Simulation summary

When ZnCdBa2As2F2 in P-4m2 is calculated with r²SCAN, the conduction-band effective mass is 0.25 m₀.
When ZrCaRbF7 in Cmcm is calculated with r²SCAN, the conduction-band effective mass is 16.00 m₀.
We ran r²SCAN+U on FeCo7Ca12O24 in P2 and found that its conduction-band effective mass is 35.00 m₀.
When AuSiAs in C2 is calculated with r²SCAN, the conduction-band effective mass is 0.35 m₀.
When Zn2Sr2O2SeS in P3m1 is calculated with r²SCAN, the conduction-band effective mass is 0.27 m₀.
When TaMgBiO5 in P2_1/c is calculated with r²SCAN, the conduction-band effective mass is 1.50 m₀.
When Li2PbGeO4 in Pmn21 is calculated with r²SCAN, the conduction-band effective mass is 0.68 m₀.
When CaYO4B in Pnma is calculated with r²SCAN, the conduction-band effective mass is 0.62 m₀.